Computed values

Task: estimate the r2SCAN+rVV10 result for the (110) surface of MnPt3Cu (space group Cmcm) (7.6 Å film) (remark: not the ground state).
Answer: total magnetic moment per atom 0.96 Bohr magnetons per atom

Q: What does DFT (r2SCAN) give for Mn$_{2}$Ga$_{5}$(100) surface (space group P4/mbm, #127) (8.7 Å film)?
A: The total magnetic moment per atom is 0.89 Bohr magnetons per atom.

Q: What does HISS give for monoclinic gadolinium niobate?
A: The total magnetic moment per atom is 1.17 Bohr magnetons per atom.

Q: What does optB88-vdW give for nickel molybdate(110) surface (space group Cmcm, #63) (4.7 Å film)?
A: The total magnetic moment per atom is 0.33 Bohr magnetons per atom.